First-principles data

double perovskite WMgLaNaO6 in C2/m
functional: r2SCAN
net magnetization: 0.00 μB per atom

NaGaTe2 in I4/mcm
functional: r2SCAN
net magnetization: 0.00 μB per atom

ordered Mg0.25Zn0.75Se in Pmn21
functional: r2SCAN+rVV10
net magnetization: 0.00 μB per atom

KZn(HPO4)(H2PO4)·H2O in P-1
functional: r2SCAN+rVV10
net magnetization: 0.00 μB per atom

BeGeAsP in Cc
functional: r2SCAN+rVV10
net magnetization: 0.00 μB per atom

Mg3Ag2Hg in P4/mmm
functional: r2SCAN+rVV10
net magnetization: 0.00 μB per atom

Pt24Ca7LiO48 in Cmmm
functional: r2SCAN
net magnetization: 0.01 μB per atom

Ca6PbO8 in Fm-3m
functional: HSE06
net magnetization: 0.00 μB per atom

K2Fe2O(BO3)2 in P321
functional: r2SCAN+U
net magnetization: 0.00 μB per atom

AlCuSiTe4 in I-4
functional: HSE06+D3
net magnetization: 0.00 μB per atom

BaMg2Cu in Cmcm
functional: r2SCAN
net magnetization: 0.00 μB per atom

Ti5Ir in Cmmm
functional: r2SCAN
net magnetization: 0.00 μB per atom

Mo3InS3 in P63/m
functional: r2SCAN
net magnetization: 0.00 μB per atom

SnGaSb in P-3m1
functional: r2SCAN+rVV10
net magnetization: 0.00 μB per atom

Ni2TiO4 in Cmmm
functional: r2SCAN
net magnetization: 0.00 μB per atom

Nb3Sc11O24 in P1
functional: r2SCAN
net magnetization: 0.00 μB per atom